Calculated properties

| formula | system | functional | remark | electromechanical coupling kt² [%] |
|---|---|---|---|---|
| Y-doped wurtzite GaN with Y on 8.33% of cation sites | (0001) film, -3% biaxial strain, one Ga44Y4N48 SQS | GGA-PBEsol | not checked against measurements | 0.8 |
| Mg,O-codoped wurtzite Al0.67Sc0.33N with 2.08% of the cation sites occupied by Mg and 2.08% of the anion sites by O | cell and ions relaxed to zero stress, single Al31Sc16MgN47O SQS cell | r²SCAN | the same calculation in r2SCAN+rVV10 missed its lab check | 21.4 |